According to PET-OMat-S+D3(BJ) (machine-learned potential), neutral antisite As on the Sb sublattice (AsSb) in rhombohedral InAl4As4Sb (R3m) (40-atom supercell, referenced to the pure elements) has an energy of formation of -0.8 eV.
At the BLYP level, a neutral native Se interstitial (Se_i) in monoclinic potassium lead zirconium selenide K2PbZrSe4 (P2/m) (32-atom supercell, referenced to the pure elements) (remark: doubtful: it includes the strain energy of another functional's geometry) shows an energy of formation of 2.0 eV.
At the r2SCAN level, trigonal intermetallic Co2PtNi9 (P-3m1) shows an atomic volume of 11 Å³ per atom.
At the PBEsol level, a slab cut parallel to the (010) plane of intermetallic SrMg5In6 (film thickness ca. 7 Å, Miller indices {110} in the underlying tetragonal lattice, Ga substitution at the outermost In positions) shows a WF of 3.8 eV.
According to HSE06, neutral antisite La on the Sr sublattice (LaSr) in orthorhombic strontium lanthanum titanium oxide SrLaTi2O6 (Pmn21) (40-atom supercell, referenced to the pure elements) (remark: doubtful: it includes the strain energy of another functional's geometry) has an energy of formation of 0.0 eV.
At the r2SCAN level, monoclinic WHfSiGe3 (C2) shows a density of states within about 0.4 eV of the Fermi energy of 0.263 states/eV per atom.
At the r2SCAN level, Cl substituting for S (ClS) (site 2 of 3) in hexagonal Y3CuGeS7 (P63) (1 out of 28) shows a substitutional energy of 0.6 eV.
At the MS0 level, orthorhombic Sc3RhNi2SiGe2 (Amm2) (remark: doubtful: it includes the strain energy of another functional's geometry) shows a formation energy referenced to the Amm2 phases of Sc3RhNi2Ge3 and Sc3RhNi2Si3 of -11.46 meV per atom.
At the HSE06 level, a slab cut parallel to the (110) plane of intermetallic RuPt3 (~10 Å thick ({100} of the parent cubic lattice), outermost Pt replaced by Au) (remark: doubtful) shows a WF of 5.0 eV.
At the PBEsol level, BaScV2O8 (P-3m1) shows a density of states within about 0.4 eV of the Fermi energy of 0.643 states/eV per atom, a spin polarization near EF of -28.06 % and a maximum spin magnetic moment on a single atom of 0.115 μB.
According to PBEsol, Pb substituting for Si (PbSi) in tetragonal yttrium platinum gallium silicide Y2Pt4Ga3Si (P-4m2) (1 out of 4) has a substitutional energy of 1.9 eV.
According to r2SCAN, the (110) facet of cubic intermetallic LiMoOsAl (F-43m) (t_film = 4.3 Å) has a density of states within about 0.2 eV of the Fermi energy of 0.857 states/eV per atom.
At the PBEsol level, Cd substituting for Au (CdAu) (site 3 of 4) in trigonal gold indium antimonide Au4In3Sb3 (P3m1) (Cd doping level: 25%) shows a density of states within about 0.4 eV of the Fermi energy of 0.415 states/eV per atom.
At the PBEsol level, a (101) film of Hf2Ni2Ga (about 12 Å thick (on the ordered crystal's own axes), with Fe for the outermost Ni) shows a density of states within about 0.2 eV of the Fermi energy of 0.746 states/eV per atom, a spin polarization near EF of -7.54 % and a maximum spin magnetic moment on a single atom of 2.108 μB.
According to r2SCAN, a slab cut parallel to the (11-20) plane of sodium actinium telluride NaAcTe2 (~9 Å thick ({110} of the parent cubic lattice), outermost Ac replaced by Sb) has a CBM depth below vacuum of 3.9 eV.
According to HSE06, the (100) facet of monoclinic barium strontium rhodium oxide BaSrRhO3 (C2/m) (t_film = 6.5 Å) (remark: doubtful: it includes the strain energy of another functional's geometry) has a surface energy of 0.5 J/m².